{"formula": "ordered MoTe1.25S0.75", "sg": "Cm", "case": "+3% shear strain between [001] and [010]", "xc": "DD-r2SCANH", "theoretical VBM–CBM gap [eV]": 1.0}